Ge5SSe2Te2 [Cm] by DFT-PBEsol (remark: doubtful: the gap is so narrow that the bands may be inverted) → CBM effective mass 0.12 mₑ